With B3LYP-D4/C-PCM, we obtain for the first intermediate in the aqueous cleavage of the Si-O bond of Si(NHSiH3)(OSiH3)(OH)-OSiH3 (a cluster model of silicon oxynitride) by H3PO4 (3 further explicit waters, etchant at 1 mol/L, associative path; at this point: adduct) a length of the Si–O bond to the leaving group of 1.655 Å.
With B3LYP-D4/C-PCM, we obtain for the second transition state in the aqueous cleavage of the Si-O bond of Si(OSiH3)2(CH3)-OSiH3 (a cluster model of a low-k organosilicate) by water (helped by NH4⁺) (3 further explicit waters, etchant at 1 mol/L, associative path; at this point: Si-O breaks and H transfer) a length of the Si–O bond to the leaving group of 1.898 Å and an imaginary frequency (absolute value) of 176 cm⁻¹.
With B3LYP-D4/C-PCM, we obtain for the first intermediate in the aqueous cleavage of the Si-O bond of Si(OH)3-OH by HF with acetic acid (3 further explicit waters, etchant at 1 mol/L, its parts already together, associative path; at this point: adduct) a length of the Si–O bond to the leaving group of 1.774 Å, a Si–F bond distance (new bond) of 1.718 Å and a bond angle between the newly attached and departing groups of 178 °.
With B3LYP-D4/C-PCM, we obtain for the second intermediate in the aqueous cleavage of the Si-O bond of SiF3-OGe(OH)3 (a cluster model of SiGe's oxide) by acid hydrolysis with H3O⁺ (3 further explicit waters, etchant at 1 mol/L, associative path; at this point: adduct) a length of the Si–O bond to the leaving group of 1.654 Å.